| crystal | space group | method | remark | result |
|---|---|---|---|---|
| Ga2TeSeS | No. 9 | r2SCAN and r2SCAN+rVV10 | signs depend on the cell's orientation | ionic contribution to the Pockels coefficient r33 1.43 pm/V; ionic contribution to the Pockels coefficient r13 -2.26 pm/V; ionic contribution to the Pockels coefficient r11 1.83 pm/V; ionic contribution to the Pockels coefficient r23 -0.35 pm/V; ionic contribution to the Pockels coefficient r51 -0.45 pm/V; ionic contribution to the Pockels coefficient r42 -0.10 pm/V |
| chalcopyrite AgInS2 | I-42d | r²SCAN | signs depend on the cell's orientation | ionic contribution to the Pockels coefficient r41 -2.25 pm/V; ionic contribution to the Pockels coefficient r63 -2.24 pm/V |
| LuY3O6 | No. 5 | r²SCAN | signs depend on the cell's orientation | ionic contribution to the Pockels coefficient r12 0.15 pm/V; ionic contribution to the Pockels coefficient r61 0.10 pm/V; ionic contribution to the Pockels coefficient r22 0.09 pm/V; ionic contribution to the Pockels coefficient r43 -0.04 pm/V; ionic contribution to the Pockels coefficient r63 0.04 pm/V; ionic contribution to the Pockels coefficient r41 -0.04 pm/V |
| K2HgSnSe4 | No. 121 | r2SCAN and r2SCAN+rVV10 | signs depend on the cell's orientation | ionic contribution to the Pockels coefficient r63 -0.55 pm/V; ionic contribution to the Pockels coefficient r41 -0.04 pm/V |
| RbSb(SO4)F2 | No. 33 | r²SCAN | signs depend on the cell's orientation | ionic contribution to the Pockels coefficient r42 3.12 pm/V; ionic contribution to the Pockels coefficient r33 1.87 pm/V; ionic contribution to the Pockels coefficient r23 0.86 pm/V; ionic contribution to the Pockels coefficient r51 1.07 pm/V; ionic contribution to the Pockels coefficient r13 0.07 pm/V |
| Sc4Ti3O12 | P1 | r²SCAN | signs depend on the cell's orientation | ionic contribution to the Pockels coefficient r11 -6.60 pm/V; ionic contribution to the Pockels coefficient r31 -3.49 pm/V; ionic contribution to the Pockels coefficient r21 -3.06 pm/V; ionic contribution to the Pockels coefficient r62 -2.66 pm/V; ionic contribution to the Pockels coefficient r12 2.44 pm/V; ionic contribution to the Pockels coefficient r33 2.20 pm/V |
| Ba2Cu2SeSF2 | No. 99 | r²SCAN | signs depend on the cell's orientation | ionic contribution to the Pockels coefficient r51 0.94 pm/V; ionic contribution to the Pockels coefficient r13 -0.43 pm/V; ionic contribution to the Pockels coefficient r33 0.28 pm/V |
| CaAl2SiO6 | No. 9 | r²SCAN | signs depend on the cell's orientation | ionic contribution to the Pockels coefficient r11 -1.14 pm/V; ionic contribution to the Pockels coefficient r13 -0.29 pm/V; ionic contribution to the Pockels coefficient r51 -0.17 pm/V; ionic contribution to the Pockels coefficient r62 0.24 pm/V; ionic contribution to the Pockels coefficient r23 0.17 pm/V; ionic contribution to the Pockels coefficient r31 -0.25 pm/V |
| Ag2GaAlS4 | No. 82 | r²SCAN | signs depend on the cell's orientation | ionic contribution to the Pockels coefficient r41 -1.29 pm/V; ionic contribution to the Pockels coefficient r63 -1.32 pm/V; ionic contribution to the Pockels coefficient r51 -0.06 pm/V; ionic contribution to the Pockels coefficient r13 -0.04 pm/V |
| PZT 50/50 (Pb2ZrTiO6) | No. 8 | r²SCAN | signs depend on the cell's orientation | ionic contribution to the Pockels coefficient r53 24.0 pm/V; ionic contribution to the Pockels coefficient r33 -11.7 pm/V; ionic contribution to the Pockels coefficient r11 8.75 pm/V; ionic contribution to the Pockels coefficient r23 -7.53 pm/V; ionic contribution to the Pockels coefficient r13 5.17 pm/V; ionic contribution to the Pockels coefficient r31 3.58 pm/V |
| YAlSe3 | No. 40 | r2SCAN and r2SCAN+rVV10 | signs depend on the cell's orientation | ionic contribution to the Pockels coefficient r33 1.40 pm/V; ionic contribution to the Pockels coefficient r23 -1.46 pm/V; ionic contribution to the Pockels coefficient r51 0.23 pm/V; ionic contribution to the Pockels coefficient r13 0.34 pm/V; ionic contribution to the Pockels coefficient r42 -0.29 pm/V |
| Bi3W2SbO12 | No. 1 | r²SCAN | signs depend on the cell's orientation | ionic contribution to the Pockels coefficient r22 -12.8 pm/V; ionic contribution to the Pockels coefficient r12 -11.0 pm/V; ionic contribution to the Pockels coefficient r43 -9.24 pm/V; ionic contribution to the Pockels coefficient r32 -8.96 pm/V; ionic contribution to the Pockels coefficient r61 -8.68 pm/V; ionic contribution to the Pockels coefficient r33 5.31 pm/V |